Calculated properties

Compound  Method  Remark  Result
Si diffusion along the Σ5 (210)[001] symmetric tilt grain boundary in fcc Rh  r2SCAN meta-GGA  this method missed its lab check  energy of substitutional Si relative to the lowest-energy Si configuration there 0.00 eV; substitutional silicon–rhodium vacancy pair energy relative to the most stable silicon state there 1.13 eV; interstitial or interstitialcy Si defect energy, with the most stable Si state there as zero 0.05 eV
Si diffusion along a Σ9 symmetric tilt grain boundary in bcc W with (114) boundary plane and [1-10] tilt axis  RPBE  the same calculation in r2SCAN missed its lab check  energy of substitutional Si relative to the lowest-energy Si configuration there 0.00 eV; substitutional silicon–tungsten vacancy pair energy relative to the most stable silicon state there 1.72 eV; interstitial or interstitialcy Si defect energy, with the most stable Si state there as zero 0.39 eV